HISS gives GaN₅Sc₄ [I-4, #82] a bulk modulus B0 of 166 GPa.
HSE06+D3(BJ) predicts that InAl3Se4 [P63mc] has a bulk modulus B0 of 36 GPa.